DFT results

With DFT (r2SCAN), we obtain for a sheet of ScSbSeTe₂ a calculated energy band gap of 1.28 eV.
Calculations on Ga₇P₄Sb₃ (space group Cm, no. 8) with TASK yield a calculated energy band gap of 1.03 eV.
Calculations on a sheet of CuTe with hybrid DFT (HSE06) yield a calculated energy band gap of 0.00 eV.
With PBE+D3(BJ), we obtain for ordered W₀.₅Mo₀.₅Te₂ (space group Cm, no. 8) (external pressure of 1 GPa) a calculated energy band gap of 0.64 eV.